Calculations on A-site-ordered perovskite ErCu3Fe4O12 with r2SCAN+U yield an electrons per atom (filled shells, Er 5d) of 1.1, a band centre from the valence band top (filled shells, Er 5d) of -3.25 eV, an electrons per atom (filled shells, Cu 3d) of 9.1, a band centre from the valence band top (filled shells, Cu 3d) of -3.97 eV, an electrons per atom (filled shells, Fe 3d) of 5.6 and a band centre from the valence band top (filled shells, Fe 3d) of -5.52 eV.

With r2SCAN+U, we obtain for Rb2CdPu3O12 in P-1 an electrons per atom (filled shells, Pu 5f) of 4.8, a band centre from the valence band top (filled shells, Pu 5f) of -2.19 eV, an electrons per atom (filled shells, O 2p) of 4.5 and a band centre from the valence band top (filled shells, O 2p) of -2.67 eV.

With r2SCAN+U, we obtain for monoclinic TlPb2NpCl8 in P2/m an electrons per atom (filled shells, Tl 6s) of 2.0, a band centre from the valence band top (filled shells, Tl 6s) of -3.82 eV, an electrons per atom (filled shells, Tl 6p) of 0.7, an electrons per atom (filled shells, Pb 6s) of 2.0, a band centre from the valence band top (filled shells, Pb 6s) of -7.27 eV and an electrons per atom (filled shells, Pb 6p) of 1.2.

With r2SCAN meta-GGA, we obtain for orthorhombic Np in Pnma an electrons per atom (filled shells, Np 6d) of 2.4, a band centre from the Fermi level (filled shells, Np 6d) of -2.53 eV, an electrons per atom (filled shells, Np 5f) of 4.3 and a band centre from the Fermi level (filled shells, Np 5f) of -1.21 eV.

With r2SCAN meta-GGA, we obtain for orthorhombic LaAg5Al7 in Imm2 an electrons per atom (filled shells, La 5d) of 2.6, a band centre from the Fermi level (filled shells, La 5d) of -2.34 eV, an electrons per atom (filled shells, La 4f) of 0.1, a band centre from the Fermi level (filled shells, La 4f) of -1.92 eV, an electrons per atom (filled shells, Ag 4d) of 9.7 and a band centre from the Fermi level (filled shells, Ag 4d) of -5.94 eV.

With r2SCAN meta-GGA, we obtain for Pd6Cu5Au in Cmmm an electrons per atom (filled shells, Pd 4d) of 9.5, a band centre from the Fermi level (filled shells, Pd 4d) of -2.29 eV, an electrons per atom (filled shells, Cu 3d) of 9.8, a band centre from the Fermi level (filled shells, Cu 3d) of -1.90 eV, an electrons per atom (filled shells, Au 5d) of 9.7 and a band centre from the Fermi level (filled shells, Au 5d) of -4.12 eV.

Calculations on tetragonal ZrCuAl2 in P4/mmm with r2SCAN meta-GGA yield an electrons per atom (filled shells, Zr 4d) of 3.5, a band centre from the Fermi level (filled shells, Zr 4d) of -2.08 eV, an electrons per atom (filled shells, Cu 3d) of 9.7, a band centre from the Fermi level (filled shells, Cu 3d) of -3.06 eV, an electrons per atom (filled shells, Al 3p) of 2.2 and a band centre from the Fermi level (filled shells, Al 3p) of -3.09 eV.

With r2SCAN+rVV10, we obtain for rhombohedral Ba3BeZr6Cl18 in R-3c an electrons per atom (filled shells, Ba 5p) of 6.0, a band centre from the valence band top (filled shells, Ba 5p) of -13.98 eV, an electrons per atom (filled shells, Zr 4d) of 2.8, a band centre from the valence band top (filled shells, Zr 4d) of -2.53 eV, an electrons per atom (filled shells, Cl 3p) of 5.5 and a band centre from the valence band top (filled shells, Cl 3p) of -4.69 eV.